| compound | case | functional | remark | result |
|---|---|---|---|---|
| BP (F-43m) with C on 3.12% of the B sites (1.3×10²¹ cm⁻³) | periodic array of neutral dopants, at the undoped r2SCAN lattice, no spin-orbit coupling | r²SCAN | not checked against measurements | spectral weight of the band crossing E_F after unfolding 64 %; site-projected band weight on C (Fermi surface) 7.4 %; host band weight on the substitution site before doping (at the Fermi surface) 1.2 % |
| GaAs:Ca (F-43m, N_Ca = 6.9×10²⁰ cm⁻³, 3.12% of Ga sites) | periodically repeated neutral dopants, lattice constants fixed at the undoped r2SCAN values, no SOC | r²SCAN | not checked against measurements | spectral weight of the band crossing E_F after unfolding 68 %; site-projected band weight on Ca (Fermi surface) 4.1 %; host band weight on the substitution site before doping (at the Fermi surface) 0.9 % |
| hexagonal 2H-MoTe2 (P63/mmc) with Mo sites 2% occupied by V (2.6×10²⁰ dopants/cm³) | periodically doped bulk layered solid, neutral dopants, cell held at the pristine r2SCAN+rVV10 size and shape, no spin-orbit interaction | LAK on r2SCAN+rVV10 geometries | not checked against measurements | spectral weight of the band crossing E_F after unfolding 63 %; site-projected band weight on V (Fermi surface) 8.7 %; host band weight on the substitution site before doping (at the Fermi surface) 1.4 % |
| Bi-doped ZnO (P63mc, 6.25% of Zn sites substituted, 2.6×10²¹ cm⁻³) | periodically repeated neutral dopants, lattice constants fixed at the undoped r2SCAN values, no SOC | r²SCAN | not checked against measurements | spectral weight of the band crossing E_F after unfolding 54 %; site-projected band weight on Bi (Fermi surface) 16 %; host band weight on the substitution site before doping (at the Fermi surface) 2.6 % |
| crystalline germanium (Fd-3m) doped to 1.4×10²¹ cm⁻³ with substitutional zinc (3.12 atomic percent) | periodically doped with neutral impurities, r2SCAN cell parameters from before doping, excluding SOC, CB edge read at the L point | r²SCAN | not checked against measurements | spectral weight of the band crossing E_F after unfolding 67 %; site-projected band weight on Zn (Fermi surface) 4.5 %; host band weight on the substitution site before doping (at the Fermi surface) 3.1 % |
| hexagonal 2H-MoS2 (P63/mmc) with S sites 2.08% occupied by N (7.7×10²⁰ dopants/cm³) | periodically doped bulk layered solid, neutral dopants, cell held at the pristine r2SCAN+rVV10 size and shape, no spin-orbit interaction | TASK on r2SCAN+rVV10 geometries | not checked against measurements | spectral weight of the band crossing E_F after unfolding 55 %; site-projected band weight on N (Fermi surface) 10 %; host band weight on the substitution site before doping (at the Fermi surface) 0.7 % |